{"compound": "VSi2", "space_group": "P6222", "system": "C40 structure, in tension along [2-1-10], other stresses relaxed", "method": "DFT-r2SCAN", "tensile modulus at low strain [GPa]": 380}
{"compound": "monoclinic HfO₂", "system": "defect pair of a Sc atom occupying a Hf lattice site and a W atom occupying a Hf lattice site, charge -1, spin 1, about C1 symmetry, nucleus: Sc with 7 O at 2.07 to 2.35 Å, part of the defect, 3.25 Å from the atom with the most spin", "method": "PBEsol on HSE06 geometries", "atomic spin population (Voronoi partitioning) [electrons]": 0.006}
{"compound": "reaction ZrCpCl2* → ZrCpCl* + Cl* on Al-terminated D023-ZrAl3(110)", "method": "harmonic transition-state theory on optB88-vdW//rev-vdW-DF2", "remark": "the same calculation in rev-vdW-DF2 missed its lab check on barriers", "log10(k1/s⁻¹), forward step, T = 200 °C": 8.7, "log10(k1/s⁻¹), forward step, T = 300 °C": 9.4, "log10(k1/s⁻¹), forward step, T = 400 °C": 9.9, "log10 kb (s⁻¹ per site, unit coverages) at 300 °C": 7.6}
{"compound": "cleavage of the W–O bond by HF in water for the WO₂(OH)-OWO₂OH cluster model of WO₃", "system": "1 further explicit water, etchant at 1 mol/L, a path on which the metal first binds the new group", "method": "ωB97M-V/C-PCM//B3LYP-D4", "remark": "this method missed its lab check; the vibrations don't confirm a saddle; includes the metal's uptake of water; the metal may hold too few waters; forms with a further bridge, which can be much lower, were left out", "Gibbs energy of the W–O cleavage transition state (TS2) at 25 °C measured from the reactants at infinite separation [kJ mol⁻¹]": 2.5}
{"compound": "zinc-blende InP", "system": "Cu atom occupying an In lattice site, net spin 2 μB at charge 0 and 1 μB at charge -1", "method": "HISS + one-dimensional multiphonon theory with HSE06 coupling", "remark": "from an extrapolated curve; near or past the s-wave limit, so it only shows fast capture; such values missed their lab check badly, and real capture can be far faster", "hole-capture cross section of the -1 charge state at room temperature, direct multiphonon process [cm²]": 5.9e-14}
{"compound": "non-crystalline In-Zn oxide of metal composition In:Zn = 2:1", "system": "O atom (neighbours In at 2.03 Å (which has 4 O), In at 2.05 Å (4 O), In at 2.17 Å (6 O); 2.59 Å from the defect) at an O vacancy (charge +2; the missing O was bonded to 4 In; nearest metals In at 2.4 Å, In at 2.5 Å, In at 2.5 Å, In at 2.7 Å and Zn at 3.5 Å), 1 eV broadening, energy scale calibrated to ZnO's measured peak", "method": "LAK with a full core hole on r2SCAN geometries", "remark": "such values missed their lab check; a learned potential made the glass", "O K-edge onset energy (σ = 0.25 Mb) [eV]": 530.86, "normalized first moment of the O K-edge XAS spectrum over 528–548 eV [eV]": 538.22, "position of the 1st of 4 absorption peaks at the O K edge [eV]": 532.5, "position of the 2nd of 4 oxygen K-edge absorption peaks [eV]": 535.3, "E_peak (O K-edge absorption, peak 3 of 4) [eV]": 539.6, "energy of the 4th of 4 peaks in the oxygen K-edge X-ray absorption spectrum [eV]": 546.3}
{"compound": "cubic AlSb", "space_group": "F4̄3m", "system": "interstitial H at the Al core of the 30° Shockley partial, Burgers vector 1/6⟨112⟩, line along ⟨110⟩, glide plane (111), core structure: glide set, with its core atoms paired along the line, one defect per 17.5 Å of line", "method": "dielectric-dependent r2SCAN hybrid on r2SCAN geometries", "remark": "the same calculation in r2SCAN missed its lab check in Si; includes the potential of a charged line, which depends on the cell", "defect–dislocation interaction energy at EF = Eg/2 above the VBM, attraction counted as positive, charge +1 at the core and -1 in bulk [eV]": 1.36}
{"compound": "α-cristobalite SiO₂(101) with a single-silanol surface concentration of 4.9 × 10¹⁴ cm⁻²", "system": "reaction O-Ge(OEt)3* + H2O → O-Ge(OH)(OEt)2* + EtOH (co-reactant's ligand exchange; following O-H* + Ge(OEt)4 → O-Ge(OEt)3* + EtOH; the grafted Ge is bonded to one O of the surface), 1.63 nm² cell", "method": "transition-state theory on RPBE//r2SCAN+rVV10", "remark": "r2SCAN+rVV10 missed its lab check on barriers; a higher saddle may lie on the way", "log10 of the pseudo-first-order rate constant (s⁻¹) for reaction of a free site with the gas at 1 Torr and 100 °C": -8.5, "log10 of the pseudo-first-order rate constant (s⁻¹) for reaction of a free site with the gas at 1 Torr and 200 °C": -6.6, "log10 of the pseudo-first-order rate constant (s⁻¹) for reaction of a free site with the gas at 1 Torr and 300 °C": -5.4, "log10 of the pseudo-first-order rate constant (s⁻¹) for reaction of a free site with the gas at 1 Torr and 400 °C": -4.5, "base-10 logarithm of the forward reaction rate constant (s⁻¹) from the adsorbed complex at 100 °C": -2.2, "base-10 logarithm of the forward reaction rate constant (s⁻¹) from the adsorbed complex at 200 °C": 0.7}
{"compound": "Si vacancy with added H near the interface of SiO2 on Si(001) (model 2)", "system": "2.7 Å into the Si from interface 1", "method": "TASK", "remark": "one site in one model; the same calculation in HSE06 missed its lab check", "ε(0/-1) − E_VBM, Si [eV]": 0.41}
{"compound": "amorphous In-Ga-Zn-O (In:Ga:Zn = 3:2:1)", "system": "O atom (bonded to 3 In and 1 Ga; 3.70 Å from the defect) at interstitial H (charge +1; as a hydroxyl; nearest metals Ga at 2.5 Å, In at 2.6 Å, Ga at 2.6 Å, In at 2.7 Å and In at 2.8 Å)", "method": "DFT-r2SCAN", "remark": "such values missed their lab check; a learned potential made the glass", "¹⁷O C_Q [MHz]": 1.57, "electric field gradient asymmetry parameter": 0.88}
{"compound": "uncoated RuO₂(110) substrate", "system": "ordered monolayer of the carboxylic acid C19H38O2 (R-COOH → RCOO* + H*, R = octadecyl, H* on a surface anion), 2.55 molecules per nm², 1 per cell", "method": "rev-vdW-DF2", "remark": "not checked against measurements; r2SCAN+rVV10's magnetism here may be an artefact", "WF of the uncoated surface [eV]": 5.67}
{"compound": "Ga dangling bond with N_3 back-bonding and an added O, near the Al₂SiO₅-on-GaN(0001) interface", "system": "0.8 Å into the GaN from interface 1, the Ga face, (0001), of GaN against Al2SiO5", "method": "DFT-r2SCAN", "remark": "one site in one model; a lower structure may be missing; the passivant also bonds to other atoms; includes a wider rearrangement of the stack; the same calculation in HSE06 missed its lab check", "energy of the +1/0 transition level relative to the valence-band edge of GaN [eV]": 0.14, "energy of the 0/-1 transition level relative to the valence-band edge of GaN [eV]": 0.61}
{"compound": "dissociation of adsorbed HCOOH into adsorbed CHOH and O on Ru(101̄5) with 1.8 preadsorbed Cp ligands per nm²", "system": "1.69 nm² cell", "method": "rev-vdW-DF2", "remark": "this method missed its lab check on clean surfaces' barriers; any barrier to entering the layer is left out", "transition-state energy relative to the gas-phase reactant [eV]": -0.43}
{"compound": "cleavage of the Ga–O bond by HF in water for the GaCl₂(H₂O)-OGa(OH)₂(H₂O) cluster model of Ga₂O₃", "system": "3 further explicit waters, etchant at 1 mol/L, a path on which the metal first binds the new group", "method": "ωB97M-V/SMD//B3LYP-D4", "remark": "this method missed its lab check; includes the metal's uptake of water; the metal may hold too few waters; forms with a further bridge, which can be much lower, were left out", "E_elec(RC) rel. to isolated reactants [kJ mol⁻¹]": -87.7, "electronic energy of the first transition state (Ga-F bond formation) relative to the separated reactants [kJ mol⁻¹]": -72.0, "ΔEel of the intermediate vs. separated reactants (scissile bond intact, new non-aqua ligand on the metal) [kJ mol⁻¹]": -90.1, "TS2 electronic energy (Ga-O bond breaks, vs. free reactants) [kJ mol⁻¹]": -76.4, "electronic energy of the post-reactive complex measured from the reactants at infinite separation [kJ mol⁻¹]": -76.8}
{"compound": "the aqueous cleavage of the Si-N bond of Si(OSiH3)2(NH2)-NHSiH3 (a cluster model of silicon oxynitride) by HF with HCl", "system": "3 further explicit waters, etchant at 1 mol/L, its parts already together, associative path", "method": "r2SCAN-D4/SMD//B3LYP-D4", "remark": "this method missed its lab check", "Gibbs free energy of the third intermediate (adduct) relative to the separated reactants at 25 °C [kJ mol⁻¹]": -73.0, "Gibbs free energy change at 25 °C on going from the separated reactants to transition state 4 (breaking of the Si-N bond) [kJ mol⁻¹]": -42.6, "G(product complex) − G(separated reactants) at 25 °C [kJ mol⁻¹]": -100.6}
{"compound": "gas-phase silylation Ni(CH2CHCH2)Cp + Si2Cl6 → Ni(SiCl3)Cp + SiCl3CH2CHCH2", "method": "ωB97X-D3(BJ)", "remark": "a ground state's spin is unsure", "Ni-Si bond length in the first product (bond formed by the reaction) [Å]": 2.29, "Ni-Si Mayer BO (bond formed, product 1)": 0.92, "q_Hirshfeld(Ni) in product 1 [e]": 0.21}